Simulation summary

Hf5S6Se4 in Cm by PBE+D3(BJ) -> unit-cell edge length a 31.52 Å, cell parameter along the b axis 3.650 Å, length of lattice vector c 5.927 Å, density ρ 6.822 g cm⁻³, avg. NN distance rNN 2.566 Å, conventional-cell β 90.14 deg